DFT results

formula  symmetry  system  functional  result
Mn6InGaC2  Fm-3m  +2% uniaxial strain along [001], other dimensions held  PET-OMat-S (machine-learned potential)  lowest zone-centre optic mode frequency (negative when imaginary) 114.0 cm^-1
GeNiZr half-Heusler  -  -1.5% (001) biaxial strain  PET-OMat-S (machine-learned potential)  lowest zone-centre optic mode frequency (negative when imaginary) 205.0 cm^-1; lattice thermal conductivity at room temperature, averaged over x, y and z 19.28 W/m·K; lattice thermal conductivity perpendicular to the c axis at room temperature 19.51 W/m·K; c-axis κ_lat at room temperature 18.81 W/m·K; average lattice thermal conductivity of the isotopically pure crystal at room temperature 22.25 W/m·K